Computed values

amorphous InGaZnO$_{4}$, Ga atom (bonded to 4 O; 3.87 Å from the defect) at interstitial H (charge -1; as a hydroxyl; nearest metals Zn at 2.2 Å, Zn at 2.3 Å, Ga at 2.4 Å, In at 2.7 Å and In at 3.0 Å) by r2SCAN (remark: not checked against measurements; a learned potential made the glass; it may ionize in a larger cell; metals trap two of the electrons, and in HSE06 such forms are almost never as stable as charge +1; includes a lasting rearrangement of the glass; without the cell's charged background, about 0.2 eV higher per unit of positive charge; with the core hole its sign may differ) => initial-state contribution to the Ga 1s binding energy shift from the average over Ga atoms in the defect-free film -0.26 eV, defect-induced initial-state shift in the Ga 1s binding energy of the same atom -0.05 eV